crystal & case & method & remark & result \\
\hline
amorphous SiO$_{2}$ surface with an OH density of 4.1 nm⁻² & MoO2Cl2 adsorbed on a full inhibitor layer of butyltrihydroxysilane (bound by Si(nBu)(OH)3 + H* → SiC4H11O2* + H2O; 2.8 per nm²), less one molecule per cell,, lateral cell area: 1.45 nm² & transition-state theory on r2SCAN+rVV10 & not checked against measurements; one patch of a glass that a learned potential made; the slab has a lower form; with estimated vibrations & k$_{B}$ T² d ln k$_{des}$/dT for molecular desorption at 400 °C 1.07 eV; log10(ν$_{des}$ / s⁻¹) for desorption of the intact molecule at 400 °C 18.5; log10(k$_{des}$/s⁻¹) for molecular desorption at 250 °C 8.2; log10(k$_{des}$/s⁻¹) for molecular desorption at 400 °C 10.5; log10(k$_{des}$/s⁻¹) for molecular desorption at 550 °C 11.9 \\
amorphous Si3N4 with 4.3 NH2 and 4.3 NH per nm² & bis(tert-butylimido)bis(dimethylamido)molybdenum adsorbed on a full inhibitor layer of acetic acid (bound by AcOH + NH2* → C2H3O2* + NH3; 4.3 per nm²), 1.16 nm² cell & transition-state theory on rev-vdW-DF2//r2SCAN+rVV10 & not checked against measurements; crowded by its periodic images; one patch of a glass that a learned potential made; the slab has a lower form; with estimated vibrations & k$_{B}$ T² d ln k$_{des}$/dT for molecular desorption at 250 °C 0.70 eV; log10(k$_{des}$/s⁻¹) for molecular desorption at 150 °C 11.4; log10(k$_{des}$/s⁻¹) for molecular desorption at 250 °C 13.0 \\
clean ruthenium (0001) surface & MoO2Cl2 adsorbed on a full inhibitor layer of trimethoxy(propyl)silane (bound by Si(nPr)(OMe)3 → SiC6H15O3* + ½ H2; 1.9 per nm²), less one molecule per cell,, lateral cell area: 1.57 nm² & transition-state theory on optB88-vdW//r2SCAN+rVV10 & not checked against measurements; with estimated vibrations & k$_{B}$ T² d ln k$_{des}$/dT for molecular desorption at 400 °C 2.82 eV; log10(k$_{des}$/s⁻¹) for molecular desorption at 250 °C -9.8; log10(k$_{des}$/s⁻¹) for molecular desorption at 400 °C -3.7; log10(k$_{des}$/s⁻¹) for molecular desorption at 550 °C 0.1 \\